| formula | space group | case | theory | remark | result |
|---|---|---|---|---|---|
| CGePbSi | R3m | - | LDA | - | average DOS within approximately ±0.2 eV of the Fermi level 0.374 states/eV per atom; average Fermi velocity 9.134 10⁵ m/s |
| Co2CuNi | Imm2 | - | PBEsol | - | E_f 0.10 eV/atom |
| Ba4Ti3O10 | Cmce | at 6 GPa | r2SCAN | - | cell parameter a 5.596 Å; lattice parameter b 5.596 Å; unit-cell parameter c 28.92 Å; ρ 6.255 g/cc; mean nearest-neighbour distance 2.144 Å; minimum first-shell distance around Ba 2.681 Å |
| Ti2Si3C5 | R3m | - | PBE | - | lowest ω_opt(Γ) (< 0 if imaginary) 73.40 cm-1 |
| Cl8HfZr | P2 | +1% biaxial strain in the (100) plane | LDA | - | electron band mass 2.89 m0 |
| zinc gallium sulfide (ZnGa2S4) | I-42m | - | PBEsol | doubtful: it includes the strain energy of another functional's geometry | energy relative to the I-4 ordering 6.479 meV/atom |
| NbO8TiV2 | Pm | -3% uniaxial strain along [001] | LDA | - | net spin moment 0.21 μB/atom |
| trilithium tantalate (Li3TaO4) | Pmn21 | +1% uniaxial strain along [001] | rSCAN | - | electron band mass 0.69 m0 |